DFT results

[DFT-r2SCAN] Zr3O2 (#167): formation energy = -2.33 eV atom⁻¹
[DFT-PBEsol] AlAg2Te3 (#9): formation energy = -0.16 eV atom⁻¹